We ran DFT-PBEsol on an isolated sheet of CdSc₂Se₄ (on the lattice of MgSc2Se4) and found that its E_vac − E_VBM is 5.4 eV.
When an isolated sheet of bismuth tellurochloride (BiTeCl) (+1.6% uniaxial strain along a shortest lattice vector, other dimensions held) is calculated with DFT-PBEsol (remark: doubtful), the E_vac − E_VBM is 5.9 eV.